Simulation summary

Crystal	Theory	Interface energy [J m-2]
CoAl on diamond(110)	r²SCAN	3.89
Ag–CdSe (10-10) interface	r²SCAN	0.39
V–β-Ga2O3 (001) interface	r²SCAN	-1.80
RuZn3 on ZnO(000-1)	r²SCAN	1.40
TiSi2–Si (111) interface, with interfacial S	r²SCAN	1.05
TaSn2–AlP (001) interface	r²SCAN	1.12
NbZn3 on AlAs(001)	r²SCAN	1.16
Os–α-Ga2O3 (11-20) interface	r²SCAN	3.38
PdCu3–β-Ga2O3 (-201) interface	r²SCAN	1.69
WSi2–Si (110) interface, with interfacial Ga	r²SCAN	1.58
IrSi–N-terminated diamond (110) interface	r²SCAN	6.83
ReB2–6H-SiC (000-1) interface	r²SCAN	2.14
La on 3C-SiC(110)	r²SCAN	1.14
CaAl2–Si (110) interface	r²SCAN	0.59
CrB–GaN (000-1) interface	r²SCAN	2.45
ScGe–AlGaAs2 (001) interface	r²SCAN	-0.34
Er–GaP (110) interface	r²SCAN	-2.22
VGe2–InAlP2 (110) interface	r²SCAN	1.04
Al–AlGaAs2 (110) interface	r²SCAN	0.97
V3Sb on Ge(110)	r²SCAN	1.11
Hf2Ni–ZnO (10-10) interface	r²SCAN	-5.01
YSi on Si(001), with segregated C	r²SCAN	1.07
W–6H-SiC (000-1) interface	r²SCAN	2.47
PtBi–6H-SiC (000-1) interface	r²SCAN	0.78